Computed values

BEEF-vdW predicts that ZrTaCo3Ni (R3m, #160) has a formation energy per atom of -0.22 eV atom⁻¹.
DFT-PBEsol predicts that K4IBrCl2F4 (Amm2, #38) has a harmonic mean of the directional hole effective masses of 1.500 m_e and a ΔH_mix relative to K2BrClF2 (I4mm) and K2IClF2 (I4mm) of -0.566 meV per atom.
rVV10 predicts that a two-dimensional structure of ScTaO4 (P2/m, #10) (layer count 1) has a cleaving energy of 0.32 J/m2.
DFT (r2SCAN) gives Mg4Ru2IrAu (C2/m) (remark: doubtful: the average over energy may be far from the value at the Fermi level itself, and can even change the other way) an electronic density of states near the Fermi level (within about 0.4 eV) of 0.878 states/eV per atom.